First-principles data

vitreous AlN, one H2O molecule
functional: rev-vdW-DF2 on r²SCAN+rVV10 geometries
remark: not checked against measurements; a learned potential made the glass; for the intact gas, which may also react with the glass
binding energy at the deepest site in the host (free gas as zero, negative if bound, median across 5 cells): 0.84 eV

amorphous silicon oxycarbide with 9% C and no H (modelled as Si42C10O64), one CH4 molecule
functional: r²SCAN on r²SCAN+rVV10 geometries
remark: not checked against measurements; the glass is a bond-switching model
binding energy at the deepest site in the host (free gas as zero, negative if bound, median across 5 cells): -0.10 eV

amorphous Zr2Al2O7, one H2O molecule
functional: rev-vdW-DF2 on r²SCAN+rVV10 geometries
remark: not checked against measurements; a learned potential made the glass; for the intact gas, which may also react with the glass
binding energy at the deepest site in the host (free gas as zero, negative if bound, median across 5 cells): -0.47 eV

organosilicate glass (SiCOH) with two methyl groups to three Si (modelled as Si27C18O45H54), one Ar atom
functional: PBE0-D3(BJ) on r²SCAN+rVV10 geometries
remark: not checked against measurements; the glass is a bond-switching model
binding energy at the deepest site in the host (free gas as zero, negative if bound, median across 5 cells): -0.18 eV

Si36O75H6 model of amorphous SiO2 with a 1:6 OH-to-Si ratio, one H2 molecule
functional: rev-vdW-DF2 on r²SCAN+rVV10 geometries
remark: not checked against measurements; the glass is a bond-switching model
binding energy at the deepest site in the host (free gas as zero, negative if bound, median across 5 cells): -0.14 eV

non-crystalline SiCN hydrogenated to 21 at.% H (cell formula Si46N32C26H28), one H2 molecule
functional: r²SCAN+rVV10
remark: not checked against measurements; the glass is a bond-switching model; for the intact gas, which may also react with the glass
binding energy at the deepest site in the host (free gas as zero, negative if bound, median across 5 cells): -0.15 eV
incorporation energy with zero-point correction at the most stable site (from the free gas, negative if exothermic, median over 5 cells): -0.09 eV

amorphous organosilicate dielectric (SiCOH) with a CH2 bridge fraction of 0.25 (model composition Si32C16O48H32), one Xe atom
functional: rev-vdW-DF2 on r²SCAN+rVV10 geometries
remark: not checked against measurements; the glass is a bond-switching model
binding energy at the deepest site in the host (free gas as zero, negative if bound, median across 5 cells): -0.38 eV

BPSG oxide with atomic ratios B/Si = 3/14 and P/Si = 2/14 (simulation cell Si28B6P4O75), one Cl2 molecule
functional: PBE0-D3(BJ) on r²SCAN+rVV10 geometries
remark: not checked against measurements; the glass is a bond-switching model
binding energy at the deepest site in the host (free gas as zero, negative if bound, median across 5 cells): -0.38 eV

carbon-doped oxide (SiCOH) with one CH3 per Si (amorphous Si22C22O33H66 model), one CH4 molecule
functional: r²SCAN on r²SCAN+rVV10 geometries
remark: not checked against measurements; the glass is a bond-switching model
binding energy at the deepest site in the host (free gas as zero, negative if bound, median across 5 cells): -0.04 eV

a-SiO2 with a low mass density, one H2 molecule
functional: r²SCAN+rVV10
remark: not checked against measurements; the glass is a bond-switching model
binding energy at the deepest site in the host (free gas as zero, negative if bound, median across 5 cells): -0.11 eV
incorporation energy with zero-point correction at the most stable site (from the free gas, negative if exothermic, median over 5 cells): -0.06 eV

a-Si:H (10% H, H12Si108 cell), one triplet O2 molecule
functional: r²SCAN on r²SCAN+rVV10 geometries
remark: not checked against measurements; a learned potential made the glass; the search can miss sites where the gas takes an electron or reacts; for the intact gas, which may also react with the glass; in some cells the gas is partly an ion, which semilocal DFT favours, or some of the gas's spin passes to the glass, or another electronic state may be lower
binding energy at the deepest site in the host (free gas as zero, negative if bound, median across 5 cells): 0.08 eV

a-SiOCN (11 at.% H, Si40O40N18C10H14 supercell), one CH4 molecule
functional: rev-vdW-DF2 on r²SCAN+rVV10 geometries
remark: not checked against measurements; the glass is a bond-switching model
binding energy at the deepest site in the host (free gas as zero, negative if bound, median across 5 cells): -0.37 eV

vitreous Al2O3, one N2 molecule
functional: r²SCAN on r²SCAN+rVV10 geometries
remark: not checked against measurements; a learned potential made the glass; for the intact gas, which may also react with the glass
binding energy at the deepest site in the host (free gas as zero, negative if bound, median across 5 cells): 1.06 eV

low-k organosilicate glass (SiCOH) with a 1:3 CH3:Si ratio (Si30C10O55H30 supercell), one Cl2 molecule
functional: rev-vdW-DF2 on r²SCAN+rVV10 geometries
remark: not checked against measurements; the glass is a bond-switching model
binding energy at the deepest site in the host (free gas as zero, negative if bound, median across 5 cells): -0.50 eV

amorphous hydrogenated silicon carbide (a-SiC:H) containing 42 at.% hydrogen (Si40C44H60 model), one Xe atom
functional: rev-vdW-DF2 on r²SCAN+rVV10 geometries
remark: not checked against measurements; the glass is a bond-switching model
binding energy at the deepest site in the host (free gas as zero, negative if bound, median across 5 cells): 0.66 eV

amorphous SiBCN with 8% H (modelled as Si28B24N54C8H10), one Ne atom
functional: r²SCAN on r²SCAN+rVV10 geometries
remark: not checked against measurements; the glass is a bond-switching model
binding energy at the deepest site in the host (free gas as zero, negative if bound, median across 5 cells): -0.06 eV

vitreous Si3N4, one Kr atom
functional: rev-vdW-DF2 on r²SCAN+rVV10 geometries
remark: not checked against measurements; a learned potential made the glass
binding energy at the deepest site in the host (free gas as zero, negative if bound, median across 5 cells): 1.88 eV

amorphous Al2SiO5, one N2 molecule
functional: r²SCAN on r²SCAN+rVV10 geometries
remark: not checked against measurements; a learned potential made the glass; in some cells counted from a lower form of the glass
binding energy at the deepest site in the host (free gas as zero, negative if bound, median across 5 cells): 0.40 eV

amorphous Al3O3N, one He atom
functional: r²SCAN+rVV10
remark: not checked against measurements; a learned potential made the glass
binding energy at the deepest site in the host (free gas as zero, negative if bound, median across 5 cells): 0.34 eV
incorporation energy with zero-point correction at the most stable site (from the free gas, negative if exothermic, median over 5 cells): 0.39 eV

amorphous TiO2, one He atom
functional: r²SCAN+rVV10
remark: not checked against measurements; a learned potential made the glass
binding energy at the deepest site in the host (free gas as zero, negative if bound, median across 5 cells): 0.12 eV
incorporation energy with zero-point correction at the most stable site (from the free gas, negative if exothermic, median over 5 cells): 0.17 eV

vitreous Si4O5N2, one H2O molecule
functional: r²SCAN on r²SCAN+rVV10 geometries
remark: not checked against measurements; a learned potential made the glass; for the intact gas, which may also react with the glass
binding energy at the deepest site in the host (free gas as zero, negative if bound, median across 5 cells): -0.48 eV

non-crystalline SiCN hydrogenated to 39 at.% H (cell formula Si36N22C28H54), one H2O molecule
functional: PBE0-D3(BJ) on r²SCAN+rVV10 geometries
remark: not checked against measurements; the glass is a bond-switching model; for the intact gas, which may also react with the glass
binding energy at the deepest site in the host (free gas as zero, negative if bound, median across 5 cells): -0.56 eV

vitreous HfAl2O5, one H2O molecule
functional: r²SCAN+rVV10
remark: not checked against measurements; a learned potential made the glass; for the intact gas, which may also react with the glass; in some cells counted from a lower form of the glass
binding energy at the deepest site in the host (free gas as zero, negative if bound, median across 5 cells): -0.56 eV
incorporation energy with zero-point correction at the most stable site (from the free gas, negative if exothermic, median over 5 cells): -0.48 eV

C96H54 model of a-C:H at 36 at% H, one Ar atom
functional: rev-vdW-DF2 on r²SCAN+rVV10 geometries
remark: not checked against measurements; the glass is a bond-switching model
binding energy at the deepest site in the host (free gas as zero, negative if bound, median across 5 cells): -0.24 eV

vitreous ZrSiO4, one He atom
functional: rev-vdW-DF2 on r²SCAN+rVV10 geometries
remark: not checked against measurements; a learned potential made the glass
binding energy at the deepest site in the host (free gas as zero, negative if bound, median across 5 cells): 0.02 eV

vitreous HfSiO4, one H2O molecule
functional: PBE0-D3(BJ) on r²SCAN+rVV10 geometries
remark: not checked against measurements; a learned potential made the glass; for the intact gas, which may also react with the glass
binding energy at the deepest site in the host (free gas as zero, negative if bound, median across 5 cells): -1.26 eV

amorphous SiN:H containing 20 at.% hydrogen (modeled as Si44N62H26), one Xe atom
functional: r²SCAN+rVV10
remark: not checked against measurements; the glass is a bond-switching model; in some cells counted from a lower form of the glass
binding energy at the deepest site in the host (free gas as zero, negative if bound, median across 5 cells): 0.78 eV
incorporation energy with zero-point correction at the most stable site (from the free gas, negative if exothermic, median over 5 cells): 0.79 eV

phosphorus-doped oxide (PSG) with 1 P per 8 Si (Si32P4O74 cell), one Cl2 molecule
functional: rev-vdW-DF2 on r²SCAN+rVV10 geometries
remark: not checked against measurements; the glass is a bond-switching model
binding energy at the deepest site in the host (free gas as zero, negative if bound, median across 5 cells): -0.35 eV

amorphous HfO2, one N2 molecule
functional: r²SCAN+rVV10
remark: not checked against measurements; a learned potential made the glass; for the intact gas, which may also react with the glass
binding energy at the deepest site in the host (free gas as zero, negative if bound, median across 5 cells): 1.33 eV
incorporation energy with zero-point correction at the most stable site (from the free gas, negative if exothermic, median over 5 cells): 1.41 eV

vitreous Si2N2O, one He atom
functional: r²SCAN on r²SCAN+rVV10 geometries
remark: not checked against measurements; a learned potential made the glass
binding energy at the deepest site in the host (free gas as zero, negative if bound, median across 5 cells): 0.06 eV

vitreous GeS2, one H2 molecule
functional: rev-vdW-DF2 on r²SCAN+rVV10 geometries
remark: not checked against measurements; a learned potential made the glass
binding energy at the deepest site in the host (free gas as zero, negative if bound, median across 5 cells): -0.12 eV

sp²-bonded a-BN, one H2 molecule
functional: PBE0-D3(BJ) on r²SCAN+rVV10 geometries
remark: not checked against measurements; the glass is a bond-switching model; for the intact gas, which may also react with the glass
binding energy at the deepest site in the host (free gas as zero, negative if bound, median across 5 cells): -0.16 eV